First-principles data

SiO₂(101) surface (α-cristobalite) bearing 4.9 OH/nm² as single silanols, reaction O-Y(C5H5)2* + O3 → O-Y(C5H5)(C5H5O3)* (oxidant's insertion; following O-H* + YCp3 → O-Y(C5H5)2* + CpH; the grafted Y is bonded to one O and one OH of the surface), slab model with a 1.63 nm² lateral cell / transition-state theory on rev-vdW-DF2//r2SCAN+rVV10 (remark: not checked against measurements; one determinant describes ozone poorly) / log10 of the gas-surface reaction rate in s⁻¹ per free site at a reactant gas pressure of 1 Torr and 200 °C 4.7 / log10 of the gas-surface reaction rate in s⁻¹ per free site at a reactant gas pressure of 1 Torr and 300 °C 4.0 / log10 of the gas-surface reaction rate in s⁻¹ per free site at a reactant gas pressure of 1 Torr and 400 °C 3.6 / log10 k (s⁻¹) for barrier crossing from the adsorbed state, 100 °C 9.6 / log10 k (s⁻¹) for barrier crossing from the adsorbed state, 200 °C 10.0 / log10 k (s⁻¹) for barrier crossing from the adsorbed state, 300 °C 10.3
Ge(110), with one H on each top Ge atom, etch step (*Ge)(*GeH)2GeCl + HF(g) → (*Ge)(*GeH)GeClF + *GeH2 (HF breaking the Ge-Ge chain bond), 1.36 nm² cell / transition-state theory on HSE06-D3(BJ)//r2SCAN+rVV10 (remark: r2SCAN+rVV10 missed its lab check on barriers) / log₁₀[r(1 Torr, 25 °C)/s⁻¹] for reaction from the gas phase (r per free site) -34.3 / log₁₀[r(1 Torr, 250 °C)/s⁻¹] for reaction from the gas phase (r per free site) -18.3 / log₁₀[r(1 Torr, 600 °C)/s⁻¹] for reaction from the gas phase (r per free site) -9.6 / log₁₀ of the surface reaction rate constant k (s⁻¹) from the adsorbed state at 25 °C -29.2 / log₁₀ of the surface reaction rate constant k (s⁻¹) from the adsorbed state at 250 °C -11.4